{"compound": "hydroxyl-covered (0001) face of alpha-Al2O3 bearing 15.3 bridged OH groups per square nanometre", "system": "Zr atom (bonded to 4 O, and to 3 O of the surface) of intact adsorbed Zr(OMe)4, θ = 0.73 nm⁻²", "method": "r2SCAN+rVV10", "shortest bond length Zr-O [Å]": 1.95, "longest bond length Zr-O [Å]": 2.09, "shortest bond length Zr-O (to the surface) [Å]": 2.42, "longest bond length Zr-O (to the surface) [Å]": 2.43, "height above the adsorbate-free surface's top heavy atom [Å]": 1.9}